First-principles data

compound  method  energy relative to the starting structure [eV]
Si: the Si(001) surface with 2 As and 4 H added, structure ecf54d  Ours   (PBEsol)  -0.51
HfO2: polar orthorhombic HfO2 with 1 O and 2 Ti added, and 2 Hf removed, in charge state −2, structure 932e7e  DFT-r2SCAN  -0.32
SiC: 4H-SiC with 2 C and 1 O added, and 1 Si removed, in charge state −1, structure 91a68a  DFT-r2SCAN  -15.80
SiO2: α-quartz with 2 C, 1 O and 2 H added, structure be7a29  Ours   (PBEsol)  -8.25